DFT results

LDA predicts that a bilayer of H-MoSeTe (Se-Mo-Te from the bottom) on H-MoSeTe (Te-Mo-Se from the bottom) sliding from AbA BcB to AbA CaC stacking (sites labeled bottom to top, uppercase for anions and lowercase for cations) (remark: not checked against measurements) has a single-layer 2D elastic constant C11 of 110.0 N/m and a single-layer 2D elastic constant C12 of 22.2 N/m.

LDA predicts that an Te/Te-interfaced GaSe-type Ga2SeTe bilayer, atomic planes Se-Ga-Ga-Te-Te-Ga-Ga-Se from the bottom, sliding AbbA BccB to AbbA CaaC (sites labeled bottom to top, uppercase for anions and lowercase for cations) (remark: not checked against measurements) has a single-layer 2D elastic constant C11 of 71.2 N/m and a single-layer 2D elastic constant C12 of 16.0 N/m.